Computed values

formula; symmetry; system; method; remark; ΔE_sub [eV]
Rb2NbCl6; Fm-3m; Bi substituting for Nb, 1 in 4; vdW-DF3-opt1; -; 1.37
Ta2Nb2Ru; I4/mmm; Ti substituting for Ta, 1 in 10; r2SCAN; -; -0.26
NbMo3S3Se5; Cm; Te substituting for Se (site 3 of 5), 1 in 10; rVV10; -; 0.69
SrTi4O8; R-3m; Hf substituting for Ti (site 1 of 2), 1 in 8; r2SCAN+rVV10; -; -0.35
1T-ZrTe2; -; Sc substituting for Zr, 1 in 9; rev-vdW-DF2; -; -0.34
kesterite-type Cu2ZnSnSe4; -; Cl substituting for Se, 1 in 20; PBEsol; doubtful; 0.05
Sc2Se3; R-3m; Br substituting for Se (6-fold site), 1 in 21; HSE06+D3(BJ); doubtful: it includes the strain energy of another functional's geometry; 1.35
InPO4; I4_1/amd; Cd substituting for In, 1 in 6; PET-OMat-S+D3(BJ) (machine-learned potential); -; 2.59
Hf5Ir3; P6_3/mcm; Zr substituting for Hf (8-fold site), 1 in 20; r2SCAN; -; 0.10
Sc5Se4S; I4/m; Te substituting for Se, 1 in 12; HSE06; -; 1.23
wolframite-type ScTaO4; -; Pt substituting for Sc, 1 in 4; HSE06; -; 9.89
alpha-Cu3V2O8; -; Au substituting for Cu (4-fold site), 1 in 6; PBEsol; -; 1.12